Calculated properties

Compound; Space group; Method; Percent change of axes for 1 percent of volume (a); Percent change of axes for 1 percent of volume (b); Percent change of axes for 1 percent of volume (c)
CuInSeS; I2₁2₁2₁; r²SCAN; 0.35; 0.32; 0.33